Simulation summary

[rev-vdW-DF2] SiH3N(CH3)2/ScSi(010) (Sc/Si-terminated, axis convention c < a < b) (remark: some starts fell apart, so it may be short-lived): ΔZPE of adsorption = 0 eV, adsorbate net charge from Bader charge analysis = -0.90 e, ΔΦ upon adsorption (1 adsorbate per 1.16 nm²) = -0.03 eV, harmonic ν_max of the adsorbate = 3035 cm⁻¹
[rev-vdW-DF2] cyclo-C(CO)CHCHCHCH_ads at the Ir(100) surface: ΔZPE of adsorption = 0 eV, adsorbate net charge from Bader charge analysis = -0.22 e, ΔΦ upon adsorption (1 adsorbate per 1.19 nm²) = -0.59 eV, harmonic ν_max of the adsorbate = 3111 cm⁻¹
[rev-vdW-DF2] Al(CH3CH(CH2)CH3)2(N(CH3)2) adsorbed on Al-terminated D023-ZrAl3(110) (remark: some starts fell apart, so it may be short-lived): ΔZPE of adsorption = 0.01 eV, adsorbate net charge from Bader charge analysis = -0.62 e, ΔΦ upon adsorption (1 adsorbate per 2.45 nm²) = -0.24 eV, harmonic ν_max of the adsorbate = 3006 cm⁻¹
[rev-vdW-DF2] CH3C(CH2)OH* on Al-terminated NiAl(100): ΔZPE of adsorption = -0.02 eV, adsorbate net charge from Bader charge analysis = -1.55 e, ΔΦ upon adsorption (1 adsorbate per 1.0 nm²) = -0.45 eV, harmonic ν_max of the adsorbate = 3503 cm⁻¹
[rev-vdW-DF2] AlH2Cl on the (001) face of Al/Cu-terminated η2-CuAl in the b < c < a setting: ΔZPE of adsorption = 0.07 eV, adsorbate net charge from Bader charge analysis = -0.70 e, ΔΦ upon adsorption (1 adsorbate per 1.23 nm²) = 0.65 eV, harmonic ν_max of the adsorbate = 1496 cm⁻¹